Calculated properties

compound; system; functional; remark; result
nitrogen-vacancy–hydrogen complex near the interface of SiO2-capped polar GaN; at a depth of 5.9 Å in GaN, measured from interface 2 between its N face (000-1) and SiO2; HSE06 hybrid DFT; "one site in one model; the passivant doesn't stay bonded at the defect; this method missed its lab check"; transition level above valence band of GaN (+2/0) 2.25 eV
near-interface O vacancy complexed with 2 H atoms at Al2O3/GaN(0001); interface 1 between GaN (Ga face, (0001)) and amorphous Al2O3, 1.1 Å into the Al2O3; r2SCAN meta-GGA; "one site in one model; a metastable level in HSE06; the passivant doesn't stay bonded at the defect; includes a wider rearrangement of the stack; the same calculation in HSE06 missed its lab check"; transition level above valence band of GaN (+4/+3) 1.18 eV
near-interface O vacancy complexed with 2 H atoms at Al2SiO5/GaN(0001); interface 1 between GaN (Ga face, (0001)) and amorphous Al2SiO5, 0.8 Å into the Al2SiO5; TASK; "one site in one model; a metastable level in HSE06; the passivant doesn't stay bonded at the defect; its depth differs with its charge; the same calculation in HSE06 missed its lab check"; transition level above valence band of GaN (+4/+3) 1.63 eV
Al vacancy near the interface of pseudomorphic Al0.5Ga0.5N on GaN(0001); Al0.5Ga0.5N side of interface 2, which is the N-polar (000-1) face of GaN, 6.0 Å in, 4 N nearest neighbours; HISS; "one site in one model; the defect moves or rebonds away from this site; not converged with the cell's size; the same calculation in HSE06 missed its lab check"; "transition level above valence band of GaN (+4/+3) 0.27 eV; transition level above valence band of GaN (+3/0) 0.92 eV"
N vacancy near the interface of Si3N4 deposited on the polar faces of GaN; at a depth of 1.4 Å in GaN, measured from interface 1 between its Ga face (0001) and Si3N4; HSE06 hybrid DFT; "one site in one model; a metastable level; this method missed its lab check"; "transition level above valence band of GaN (+3/+2) 0.53 eV; transition level above valence band of GaN (+2/+1) 0.36 eV; transition level above valence band of GaN (+1/0) 3.02 eV"
near-interface O vacancy complexed with 2 H atoms at HfO2/GaN(0001); interface 1 between GaN (Ga face, (0001)) and amorphous HfO2, 0.8 Å into the HfO2; r2SCAN meta-GGA; "one site in one model; one charge is only metastable; the passivant doesn't stay bonded at the defect; includes a wider rearrangement of the stack; the same calculation in HSE06 missed its lab check"; transition level above valence band of GaN (+3/+2) -0.04 eV